DFT-PBEsol run on isolated Mo adatom on Mg(0001) at an A step (square microfacet) (remark: the same calculation in r2SCAN+rVV10 missed its lab check on metal adatoms; the adatom is metastable, as it's lower once it enters or rearranges the surface) finished: adatom binding energy at the foot of the step, relative to the free atom (negative if bound) = -3.042 eV
G0W0@ωB97X-D3(BJ)//ωB97X-D3(BJ) run on gaseous Pt(acac), name: (acetylacetonato)platinum (remark: not checked against measurements) finished: ionisation energy of occupied level 1, counted from the highest, degenerate levels grouped = 7.5 eV, ionisation energy of occupied level 2, counted from the highest, degenerate levels grouped = 8.2 eV, ionisation energy of occupied level 3, counted from the highest, degenerate levels grouped = 8.3 eV, ionisation energy of occupied level 4, counted from the highest, degenerate levels grouped = 8.5 eV, ionisation energy of occupied level 5, counted from the highest, degenerate levels grouped = 8.5 eV, ionisation energy of occupied level 6, counted from the highest, degenerate levels grouped = 8.8 eV
PBEsol on r2SCAN geometries run on pristine Mo(100) after an uptake of 7.6 Cl atoms nm⁻², recoil ejection of MoCl2 from the surface, kick along the outward normal to the group MoCl2 as a whole with ligands that it shared with its neighbours, which has 9 Mo-Mo and 2 Cl-Mo bonds to the surface and whose Mo lies 2.03 Å below the highest atom, 0.79 nm² cell at 0 K (remark: the same calculation in r2SCAN missed its lab check on differences between elements' cohesive energies) finished: neutral MoCl2 removal energy at frozen geometry = 10.16 eV
hybrid DFT (HSE06) run on alpha-Al2O3 in R-3c, hafnium replacing aluminum paired with an aluminum vacancy defect, charge +2, spin 2, about C1 symmetry, nucleus: O with 3 Al at 1.84 to 2.01 Å, 3.07 Å from the atom with the most spin (remark: the ground state is unsure) finished: isotropic hyperfine parameter a for ¹⁷O = -12.2 MHz, ¹⁷O dipolar hyperfine coupling T (A∥ = a_iso + 2T) = -28.2 MHz, ¹⁷O quadrupolar coupling constant CQ = -11.5 MHz, asymmetry parameter of the electric-field-gradient (EFG) tensor = 0.28, local spin population from Voronoi analysis = 0.716 electrons, site-projected net spin of s character (PAW sphere) = 0.011 electrons
r2SCAN+rVV10 run on dried amorphous SiO2, with strained, exposed Si and 1.4 free OH per nm², reaction O-H* + SiH3(NiPr2) → O-SiH3* + HNiPr2 (first ligand exchange), 1.45 nm² cell (remark: this method missed its lab check on barriers; one patch of a glass that a learned potential made) finished: saddle-point energy relative to the reactant asymptote = -0.64 eV, reverse activation energy relative to the adsorbed products = 0.87 eV, overall ΔE‡ including the desorption step (greatest rise from any state to any that follows it) = 0.70 eV
HSE06-D3(BJ)//r2SCAN+rVV10 run on β-Si3N4(0001) with 6.0 NH2 and 6.0 NH per nm², reaction NH2* + H2O2 → OOH* + NH3 (surface group's replacement), 1.50 nm² cell finished: computed pre-reaction bandgap of the thin slab with surface states included = 4.14 eV, slab HOMO energy vs. vacuum before reaction = -4.86 eV, energy of the slab's lowest unoccupied state relative to the vacuum level before reaction = -0.72 eV, computed thin-slab band gap with surface states for the product surface after any gaseous product has desorbed = 4.08 eV, energy of the slab's highest occupied state with respect to vacuum after reaction and desorption of any gaseous byproduct = -4.90 eV, energy of the slab's lowest unoccupied state relative to the vacuum level after reaction and removal of any gas-phase product = -0.82 eV
LAK on r2SCAN geometries run on amorphous Ga-Zn oxide (Ga:Zn = 1:2), O atom (bonded to 1 Ga and 3 Zn; 3.51 Å from the defect) at an O vacancy holding one H (charge -1; as H on metal; the missing O was bonded to 1 Ga and 2 Zn; nearest metals Zn at 1.3 Å, Zn at 2.0 Å, Ga at 2.7 Å, Ga at 3.2 Å and Ga at 3.4 Å) (remark: such values missed their lab check; a learned potential made the glass; metals trap two of the electrons, and in HSE06 such forms are almost never as stable as charge +1) finished: ¹⁷O quadrupole coupling constant (C_Q) = -2.43 MHz
r2SCAN+rVV10 run on clean Ir(111), I atom (bonded to H, and to Ir of the surface) of intact adsorbed HI, areal coverage of 0.98 per square nanometer (remark: at best metastable, as a reacted form is lower) finished: internuclear distance of the iodine-hydrogen bond = 1.64 angstrom, I–Ir(surf) bond length = 2.66 angstrom, perpendicular height above the outermost heavy atom of the adsorbate-free substrate = 2.7 angstrom
r2SCAN+rVV10 run on Y/H co-substituted polar orthorhombic ZrO2, Y at 3.12% of the cation sublattice and H at 1.56% of the anion sublattice, 0 GPa, one Zr31YO63H quasirandom supercell, spatially uniform +P to −P switching, cross-plane oxygen motion through Pbcm (remark: this method missed its lab check; real films switch at far lower fields) finished: homogeneous-switching coercive field from the path's steepest slope, forward = 13.5 MV/cm, intrinsic coercive field from max. dE/dP along the path, backward switching = 13.5 MV/cm
r2SCAN molecular dynamics run on HfO2, recoil event initiated on the oxygen sublattice, baddeleyite-type monoclinic cell, a < b < c, β = 99°, recoil atom bonded to 3 Hf, 192-atom supercell at 0 K, PKA direction [0.56 1 0.7], 55° off the direction to a bonded neighbour, impact parameter 0.8 Å to the O atom 2.7 Å ahead, single trajectory, PKA energy 35.7 eV finished: distance of the primary knock-on atom (PKA) from its initial position at 27.45 fs = 3.71 angstrom, distance of the primary knock-on atom (PKA) from its initial position at 41.53 fs = 4.57 angstrom, distance of the primary knock-on atom (PKA) from its initial position at 62.5 fs = 5.81 angstrom, distance of the primary knock-on atom (PKA) from its initial position at 93.56 fs = 6.20 angstrom, distance of the primary knock-on atom (PKA) from its initial position at 140.06 fs = 6.34 angstrom, distance of the primary knock-on atom (PKA) from its initial position at 208.1 fs = 6.18 angstrom
PBE0-D3(BJ)//ωB97X-D3(BJ) run on gas-phase ion-pair formation e⁻ + Ni(allyl)(hfac) → Ni(allyl)⁺ + hfac⁻ + e⁻, hfac: hexafluoroacetylacetonato (remark: not checked against measurements) finished: thermochemical threshold at 0 K = 7.61 eV
rev-vdW-DF2 run on the reaction CH2CCH* → CHCCH* + H* on Al/Ru-terminated RuAl(110) finished: breaking C-H bond distance at the TS = 1.58 angstrom, transition-state imaginary-mode wavenumber with immobile slab atoms, sign dropped = 846 cm^-1, q_ads(TS), net Bader charge = -1.28 e, ZPE correction to the forward barrier = -0.16 eV